- orthorhombic In₃AsSe₂Br₂ [Imm2]: r2SCAN+rVV10 volume per atom 30.8 Å³ per atom
- tetragonal ordered Mg₀.₅Hg₀.₅SnS₂ [I4̄2m]: DFT (r2SCAN) volume per atom 21.6 Å³ per atom
- tetragonal lithium magnesium hafnium sulfide (Li₂MgHfS₄) [I4̄]: DFT (r2SCAN) volume per atom 22.5 Å³ per atom
- trigonal Ge₃TeI₂Br₂ [P3̄m1]: r2SCAN+rVV10 volume per atom 30.8 Å³ per atom
- trigonal strontium vanadium oxide (Sr₁₉V₁₂O₄₉) [P3], no spin: DFT (r2SCAN) volume per atom 16.4 Å³ per atom
- monoclinic potassium thorium vanadium oxide (KTh₂V₃O₁₂) [C2/c]: DFT (r2SCAN) volume per atom 13.3 Å³ per atom
- cubic Sn₃MgSbTe₃ [Pm3̄m]: DFT (r2SCAN) volume per atom 29.8 Å³ per atom
- hexagonal intermetallic Ba₃NbBi₅ [P6₃/mcm]: r2SCAN+rVV10 volume per atom 33.9 Å³ per atom